Compound; Space group; System; Method; Mean distance to the nearest neighbour [Å]; Shortest distance from Y to its first shell of neighbours [Å]; Longest distance from Y to its first shell of neighbours [Å]
Y2TaNbO8; C2; +2.4% (010) biaxial strain, out-of-plane dimension fixed; GGA-PBEsol; 1.975; 2.338; 2.447